formula; system; functional; ΔE_mix vs. isostructural 2D Sn₃S₂Se₃Te and 2D Ge₃S₂Se₃Te [meV/atom]
SnGe₂S₂Se₃Te; two-dimensional (2D) nanosheet; PET-OMAD-S (machine-learned potential); 16.69